DFT results

Within PBEsol + spin-orbit coupling, Mo2RhPt (Pmm2, No. 25) is found to have a TCR at 300 K of 0.38 % per K, a volume resistivity at 77 K of 1.3 μΩ-cm, an electrical resistivity ρ at 300 K of a 8 nm wire oriented along the most favourable of the three axes of 14 μΩ-cm, a current-weighted carrier mean free path ℓ (300 K) of 8.9 nm, a τ_Drude (300 K) of 13 fs and an electronic heat conductivity λe at 300 K by the Wiedemann–Franz–Lorenz law of 66 W m-1 K-1.
Ca3Mg4In4 (Immm, No. 71) was studied in r2SCAN, where its plasma frequency along the a axis equals 4.5 eV, its plasma energy ħω_p in the b direction equals 3.4 eV and its plasma frequency ωp along c equals 3.3 eV.
V3O7 (Pmmn, No. 59) (absolute temperature 300 K) was studied in r2SCAN+U+rVV10, where its a-axis phonon thermal conductivity κph equals 10 W m-1 K-1, its LTC along the b-axis equals 8.0 W m-1 K-1 and its κL along c equals 3.9 W m-1 K-1.
Within r2SCAN + spin-orbit coupling, holes in Ag2CdSiTeS3 (Cm, No. 8) (remark: The undoped crystal's own electrons and holes change the coefficient by 10 μV/K or more up to 10¹⁸ per cm³ at 900 K, and the second set's often at heavier doping and lower temperature too. Those values hang on the gap, and on giving electrons and holes the same relaxation time. r2SCAN usually makes a gap too narrow. HSE06 gives these bands a gap of 1.49 eV) is found to have a Seebeck coefficient (1e+18 cm⁻³ doping, 900 K) of 581 μV K⁻¹, a Seebeck coefficient (1e+19 cm⁻³ doping, 900 K) of 508 μV K⁻¹, a Seebeck coefficient (1e+20 cm⁻³ doping, 900 K) of 312 μV K⁻¹ and a Seebeck coefficient (1e+21 cm⁻³ doping, 900 K) of 125 μV K⁻¹.
Within r2SCAN, orthorhombic ZnTa2O6 is found to have an ω_max of 890 cm^-1, a ⟨ωph⟩ of 362 cm^-1, a Debye temp. (from avg. phonon frequency) of 695 K, a largest phonon band gap of 15 cm^-1, a zero-point energy (ZPE) of 67.4 meV/atom and a gravimetric heat capacity at constant volume (298 K) of 0.325 J/g·K.
Within r2SCAN, PrBS3 (Pna21, No. 33) is found to have an average LO phonon energy of 30 meV.
Within r2SCAN, Lu4Hf3O12 (P-1) is found to have a mean vibrational wavenumber of the Lu sublattice of 139 cm^-1, a mean vibrational wavenumber of the Hf sublattice of 163 cm^-1 and a mean vibrational wavenumber of the O sublattice of 444 cm^-1.
HgCd4Te5 (R3m, No. 160) was studied in HSE06 + spin-orbit coupling, where its intrinsic carrier density at 600 K equals 5e+15 cm^-3 and its intrinsic carrier density at 900 K equals 1.2e+17 cm^-3.